Simulation summary

SCAN+rVV10 predicts that HfZrMo2Si2 [Pmn2_1, orthorhombic] (remark: doubtful: it includes the strain energy of another functional's geometry) has an energy of mixing ΔE_mix (reference states: HfMoSi and ZrMoSi, both in space group Pnma) of 1.793 meV per atom.